Computed values

AlGa3P2N2 (space group I4/mmm) | HSE06 | mean atomic volume: 13 Å^3/atom
Rb2ZnCl4 (rubidium tetrachlorozincate) (space group I4/mmm, tetragonal), in the unit cell of Rb2CdCl4 | B3LYP | calculated energy gap: 5.0 eV